Simulation summary

Task: estimate the LDA result for the (100) surface of tetragonal ZrOS (space group P4/nmm) (3.6 Å film) (remark: doubtful: it includes the strain energy of another functional's geometry).
Answer: surface energy 0.8 J m⁻²

Q: What does GGA-PBEsol give for the (111) surface of LaB6 (space group Pm-3m) (7.2 Å film)?
A: The surface energy is 1.8 J m⁻².

Q: What does PBE+U give for the (110) surface of VNbO4 (space group I41md) (4.7 Å film) (remark: doubtful: it includes the strain energy of another functional's geometry)?
A: The surface energy is 0.9 J m⁻².

Q: What does r²SCAN give for the (110) face of ReMoS2Te2 (space group Imm2) (d_slab = 5.1 Å) (remark: doubtful: it includes the strain energy of another functional's geometry)?
A: The surface energy is 0.5 J m⁻².

Q: What does MACE-MPA-0 (machine-learned potential) give for the (001) face of RhRuO4 (space group P2_1/c) (d_slab = 5.1 Å)?
A: The surface energy is 1.2 J m⁻².

Task: estimate the SevenNet-l3i5 (machine-learned potential) result for the (010) face of AuLiAsCl (space group Pmmn) (d_slab = 11.9 Å).
Answer: surface energy 0.3 J m⁻²

Task: estimate the PET-MAD-S 1.6 (machine-learned potential) result for the (311) face of Rh (rhodium) (d_slab = 4.6 Å).
Answer: surface energy 2.7 J m⁻²

Q: What does PW91 give for the (010) face of monoclinic dicopper tin trisulfide (d_slab = 5.8 Å) (remark: doubtful: it includes the strain energy of another functional's geometry)?
A: The surface energy is 0.5 J m⁻².

Q: What does GGA-PBE give for the (11-20) face of Cd2PI (space group P3m1) (d_slab = 10.9 Å) (remark: doubtful: it includes the strain energy of another functional's geometry)?
A: The surface energy is 0.2 J m⁻².

Task: estimate the GGA-PBE result for the (101) face of Pb2Pd (space group I4/mcm) (d_slab = 9.1 Å).
Answer: surface energy 0.5 J m⁻²

Q: What does PET-MAD-S 1.6+D3(BJ) (machine-learned potential) give for the (10-11) face of magnesium metasilicate ilmenite (d_slab = 7.8 Å)?
A: The surface energy is 2.2 J m⁻².

Q: What does GGA-PBEsol give for the (11-20) face of InCuAg2 (space group P3m1) (d_slab = 4.5 Å)?
A: The surface energy is 0.9 J m⁻².

Q: What does PET-MAD-S 1.6 (machine-learned potential) give for the (110) face of gamma titanium aluminide (d_slab = 8.0 Å)?
A: The surface energy is 1.9 J m⁻².

Task: estimate the GGA-PBEsol result for the (010) face of Al3NiPtTi (space group Amm2) (d_slab = 7.8 Å).
Answer: surface energy 1.9 J m⁻²

Task: estimate the revPBE result for the (110) face of LaTaO4 (lanthanum tantalate) (space group C2/m) (d_slab = 7.7 Å) (remark: doubtful: it includes the strain energy of another functional's geometry).
Answer: surface energy 0.2 J m⁻²

Q: What does MACE-MPA-0 (machine-learned potential) give for the (11-20) face of NbZrCN (space group R3m) (d_slab = 4.8 Å)?
A: The surface energy is 2.7 J m⁻².